Simulation summary

Calculations on CoNiO2 [R-3m] (-2.4% biaxial strain in the (11-20) plane) with rigid-ion Morse (force field) yield a ΔE vs. the undeformed cell of 12.53 meV atom⁻¹ and a mean in-plane stress σ∥ (positive = tensile) of -9.224 GPa.
Calculations on LaZn3C2 [P6/mmm] with PET-OMat-S (machine-learned potential) yield a ΔEf of 0.65 eV/atom.